Computed values

r2SCAN+rVV10 run on Ba2AuBi5 (I4mm) finished: mean net atomic charge of Ba from Bader analysis = 1.24 e, mean net atomic charge of Au from Bader analysis = -0.73 e, mean net atomic charge of Bi from Bader analysis = -0.35 e
DFT (r2SCAN) run on Pd-Pt-Zn compound Pd3Pt4Zn (C2/m) finished: bulk modulus K = 221 GPa
DFT (r2SCAN) run on La2YRhAl3Si2 (Amm2) finished: plasma energy = 2.68 eV, rms electron group velocity at E_F = 4.20 ×10⁵ m/s, ρ·λ = 29.3 ×10⁻¹⁶ Ω m², lowest plasma frequency ω_p = 2.30 eV, maximum Drude plasma frequency = 2.90 eV, ρ × λ (best axis) = 23.9 ×10⁻¹⁶ Ω m²
r2SCAN+rVV10 run on GaGeTe3 (Cmc21) (remark: elastically unstable) finished: single-crystal elastic constant C11 = 61.3 GPa, single-crystal elastic constant C12 = 27.2 GPa, single-crystal elastic constant C13 = 23.3 GPa, single-crystal elastic constant C22 = 31.7 GPa, single-crystal elastic constant C23 = 9.1 GPa, single-crystal elastic constant C33 = 89.3 GPa